At the r2SCAN on HSE06 geometries level, the vacancy-zirconium pair (V_O–Zr_Si) in α-quartz SiO2 (charge +1, spin 1/2, about C1 symmetry, nucleus: O with 2 Si at 1.59 to 1.64 Å, 1.59 Å from the atom with the most spin) (remark: this charge is never the stable one) shows a quadrupole coupling eQVzz/h of ¹⁷O of -4.88 MHz and a net spin on the atom (in its Voronoi cell) of 0.064 electrons.
According to r2SCAN on HSE06 geometries, arsenic incorporated on the oxygen sublattice in monoclinic HfO2 (charge 0, spin 1/2, on the O site with 3 Hf at a mean 2.08 Å, about C1 symmetry, nucleus: O with 4 Hf at 2.13 to 2.33 Å, 2.98 Å from the atom with the most spin) (remark: this charge is never the stable one) has a quadrupole coupling eQVzz/h of ¹⁷O of -1.05 MHz and a net spin on the atom (in its Voronoi cell) of 0.028 electrons.
At the r2SCAN on HSE06 geometries level, Fe on Ti's site in rutile TiO2 (P42/mnm) (charge +1, spin 3/2, about C2v symmetry, nucleus: O with 2 Ti at 1.91 Å and 1 Fe at 2.04 Å, 2.04 Å from the atom with the most spin) (remark: this charge is never the stable one; the ground state is unsure) shows a quadrupole coupling eQVzz/h of ¹⁷O of -4.00 MHz and a net spin on the atom (in its Voronoi cell) of -0.011 electrons.
At the DD-PBE0 on HSE06 geometries level, the carbon interstitial in baddeleyite (ZrO2) (charge +1, spin 1/2, about C1 symmetry, nucleus: O with 3 Zr at 2.02 to 2.13 Å, 2.56 Å from the atom with the most spin) (remark: this charge is never the stable one; the sign means little, as η is near 1) shows a quadrupole coupling eQVzz/h of ¹⁷O of -0.76 MHz.
At the r2SCAN on HSE06 geometries level, arsenic incorporated on the oxygen sublattice in beta-Ga2O3 (C2/m, no. 12) (charge +2, spin 1/2, on the O site with 3 Ga at a mean 1.91 Å, about C1 symmetry, nucleus: O with 4 Ga at 1.89 to 2.14 Å, 3.03 Å from the atom with the most spin) (remark: this charge is never the stable one) shows a quadrupole coupling eQVzz/h of ¹⁷O of -2.58 MHz and a net spin on the atom (in its Voronoi cell) of 0.037 electrons.
According to r2SCAN on HSE06 geometries, the hydrogen-silicon pair (H_i–Si_Al) in alpha-Al2O3 (R-3c, no. 167) (charge -1, spin 1/2, about C3 symmetry, nucleus: O with 1 Si at 1.80 Å and 3 Al at 1.87 to 1.96 Å, 1.8 Å from the atom with the most spin, mean of 3 alike) has a quadrupole coupling eQVzz/h of ¹⁷O of 2.56 MHz and a net spin on the atom (in its Voronoi cell) of 0.068 electrons.
According to r2SCAN on HSE06 geometries, a germanium vacancy in quartz-type GeO2 (charge -3, spin 1/2, about C1 symmetry, nucleus: O with 1 Ge at 1.77 Å, with the most spin) (remark: this charge is never the stable one) has a quadrupole coupling eQVzz/h of ¹⁷O of -14.4 MHz and a net spin on the atom (in its Voronoi cell) of 0.941 electrons.
At the HSE06 level, the zinc-zinc pair (Zn_Ga–Zn_Ga) in ZnGaInO4 (P2/m, no. 10) (Ga and Zn ordered in rows, charge +1, spin 3/2, about Cs symmetry, nucleus: O with 2 Ga at 1.91 to 2.15 Å and 2 Zn at 1.98 to 2.01 Å, 4.32 Å from the atom with the most spin, mean of 2 alike) (remark: the sign means little, as η is near 1) shows a quadrupole coupling eQVzz/h of ¹⁷O of -2.56 MHz and a field-gradient asymmetry η of 0.96.